Calculated properties

KC8 (potassium graphite) (Pmmm)
functional: r2SCAN
D_calc: 1.99 g cm⁻³
cohesive energy (E_coh): 6.91 eV/atom
total DOS at the Fermi energy: 0.249 per eV per atom